| crystal | theory | remark | reaction enthalpy at 298 K [kJ/mol] |
|---|---|---|---|
| gas-phase reaction SiBrCl3 → SiCl3 + Br | optB88-vdW//PBE0-D3(BJ) | - | 357.9 |
| gas-phase reaction B(iBu)Cl2 → BHCl2 + Me2C=CH2 | CCSD(T)//PBE0-D3(BJ) | not checked against measurements | 122.2 |